Calculations on an ordered monolayer of the sulfonic acid C12H26O3S (R-SO3H → RSO3* + H*, R = dodecyl, H* on a surface anion) on bare monoclinic HfO2(001) with rev-vdW-DF2 (remark: this kind of calculation missed its lab check; at one density or more, includes a rearrangement of the surface) yield an energetically most favourable coverage on a per-molecule basis, of 2.53 and 3.79 of 2.53 molecules/nm².

Calculations on an ordered monolayer of the carboxylic acid C19H38O2 (R-COOH → RCOO* + ½ H2, R = octadecyl) on clean copper (100) surface with BEEF-vdW on rev-vdW-DF2 geometries (remark: this kind of calculation missed its lab check) yield a molecular areal density of lowest energy per molecule (candidates 3.94, 4.51 and 5.26) of 4.51 molecules/nm².